First-principles data

Compound  System  Theory  Remark  Cl 2p3/2 BE (vs. E_vac of the adsorbate-free surface, one-point calibration to experiment) [eV]
F-terminated amorphous HfO2 (6.7 F nm⁻²)  Cl atom (bonded to H, and to Hf of the surface; donating an H bond to F) of intact adsorbed HCl, adsorption density 0.84 nm⁻²  HSE06 ΔSCF on r²SCAN+rVV10 geometries  its lab check passed, but had no case like this; one small patch, and a learned potential made the glass; the surface is metastable, as it has a lower form; at best metastable, as a reacted form is lower  207.01